Simulation summary

| Crystal | Space group | Case | Theory | Remark | Result |
|---|---|---|---|---|---|
| ordered Mg0.5Cd0.5Te | P3m1 | - | DFT-PBEsol | doubtful | mean electronic relative permittivity 6.927 |
| YSc2InN4 | I-4m2 | -1% biaxial strain in the (001) plane | DFT (LDA) | - | calculated band gap 0.6 eV |
| CN3Nb3Ta | Pmm2 | +0.5% axial strain in the [001] direction | rVV10 | - | density of states within about 0.2 eV of the Fermi level 0.375 states/eV per atom |
| Al2NP | P-6m2 | - | DFT-PBEsol | - | mean electron effective mass 0.15 electron masses |